Simulation summary

We ran HISS on an O vacancy near the interface of amorphous HfO2 on amorphous Al2O3 (0.5 Å into the amorphous HfO2 from interface 2, at a site bonded to 1 Al + 3 Hf) (remark: one site in one model; not converged with the cell's size; a lower structure may be missing; the same calculation in HSE06 missed its lab check) and found that its E(+2/0) − E_V, with E_V of amorphous HfO₂ is 4.50 eV. When defect complex of an oxygen vacancy and an added hydrogen atom near the a-HfO₂/a-SiO₂ heterointerface (0.3 Å into the a-HfO₂ from interface 1) is calculated with TASK (remark: one site in one model; one charge is only metastable; the passivant doesn't stay bonded at the defect; includes a wider rearrangement of the stack; the same calculation in HSE06 missed its lab check), the E(+3/+2) − E_V, with E_V of amorphous HfO₂ is 5.91 eV and the E(+2/+1) − E_V, with E_V of amorphous HfO₂ is -1.82 eV.